a single Cu adatom on two layers of pseudomorphic Ni on Cu(111) by RPBE (remark: not checked against measurements; the added element's arrangement is assumed) -> ΔE_hop, easy direction 0.065 eV
Cl/Mo(110) (single adatom) by RPBE (remark: the same calculation in r2SCAN+rVV10 missed its lab check on barriers) -> ΔE_hop, easy direction 0.136 eV
isolated Co adatom on one Pt layer pseudomorphic with Ru(0001) by r2SCAN+rVV10 (remark: not checked against measurements; the added element's arrangement is assumed) -> ΔE_hop, easy direction 0.089 eV
Ru monomer on Ta(110) with a quarter of the first-layer atoms replaced by Al by GGA-PBEsol (remark: not checked against measurements; the added element's arrangement is assumed) -> ΔE_hop, easy direction 1.140 eV, E_a (exchange mechanism, adatom with surface atom) 1.209 eV